outward B diffusion at NiSi(111) (Ni/Si termination), axes b < a < c, 1.3 B atoms/nm², from its most stable site up to 2.15 Å deep to that on the surface / rev-vdW-DF2 + harmonic transition-state theory (remark: not checked against measurements; almost no barrier, so only a formal rate) / rate constant at 200 °C expressed as log₁₀(k/s⁻¹): 12.6 / rate constant at 300 °C expressed as log₁₀(k/s⁻¹): 12.6 / rate constant at 400 °C expressed as log₁₀(k/s⁻¹): 12.7
OH-terminated α-cristobalite SiO2(101) with 4.9 single Si-OH groups per nm², band of the Si-O stretch of O bonded to Hf and Si (mixed with the Hf-O stretch of O bonded to Hf and Si; one mode per cell) at the reacting site after the step O-HfCl3* + H2O → O-HfCl2(OH)* + HCl (earlier: HfCl4 binds at O-H and loses Cl as HCl), 1.6 nm² cell / DFT-PBEsol (remark: not checked against measurements; the product may have lower forms) / I_IR per cell (E ⊥ surface): 7.5 km/mol
atomic O adsorbed on Ge(111), with one H on each top Ge atom, coverage 0.80 per nm² / r2SCAN+rVV10 (remark: at best metastable, as a reacted form is lower in r2SCAN+rVV10; a bond of the surface opens) / substrate deformation energy E_def,sub: 1.37 eV / interaction energy of the deformed adsorbate and surface: -5.96 eV / non-local dispersion part of the adsorption energy: -0.08 eV / ΔZPE of adsorption: 0.08 eV / top harmonic vibrational wavenumber of the adsorbate: 806 cm^-1
P in place of one Ti atom 2.8 Å below the Si/Ti-terminated C54-TiSi2(131) surface, axes a < b < c, P relaxes off the site / r2SCAN+rVV10 on rescaled rev-vdW-DF2 geometries (remark: the same calculation in rev-vdW-DF2 missed its lab check on pure metals; metastable, as a structure with a displaced host atom lies lower) / E_subst for P replacing Ti, with μ(P) = E(PH3, gas) − (3/2)E(H2, gas) and μ(Ti) = E(solid Ti) per atom: 3.58 eV / impurity segregation energy, E(this site) − E(same site type 4.6 Å deep): -0.30 eV
amorphous Ga-Zn-O with Ga:Zn = 1:2, O atom (bonded to 1 Ga and 3 Zn; 3.66 Å from the defect) at interstitial H (charge +1; as a hydroxyl; nearest metals Zn at 2.5 Å, Zn at 2.5 Å, Zn at 2.5 Å, Zn at 2.9 Å and Ga at 2.9 Å) / LAK on r2SCAN geometries (remark: such values missed their lab check; a learned potential made the glass) / ¹⁷O QCC (C_Q): 1.76 MHz
SrO termination of the clean tetragonal SrTiO3(001) surface, etch step *OH + *OH → *O + H2O(g) (H2O forming from OH and a neighbouring OH; once the site has reacted with 2 HCl), 1.21 nm² cell / rev-vdW-DF2//r2SCAN+rVV10 (remark: not checked against measurements; the initial surface may have a lower form; the product is barely a minimum) / energy change of the surface reaction up to the adsorbed products, without desorption: 0.37 eV
tetragonal (P42/nmc) HfO2 with Nb on 12.5% of the cation sites and N on 6.25% of the anion sites, stress-free, one quasi-random Hf28Nb4O60N4 cell / r2SCAN+rVV10 (remark: this method missed its lab check; the tetragonal cell is distorted, and is tetragonal only on average) / mean static k value at fixed strain: 48.5 / smallest principal component of the clamped static dielectric tensor: 18.3 / intermediate principal value of the clamped static dielectric tensor: 61.9 / maximum principal value of the clamped static dielectric tensor (constant strain): 65.3
freestanding ZrO2 membrane with (101) faces and 8 cation layers, derived from the polar oIII polymorph (Pca2_1), polar axis c, at -1.5% biaxial strain, bare, faces named by its polarization as cut / r2SCAN on r2SCAN+rVV10 geometries (remark: not checked against measurements) / parent-crystal energy at the film's strain, referenced to the bulk monoclinic P21/c phase at zero strain: 73.8 meV per cation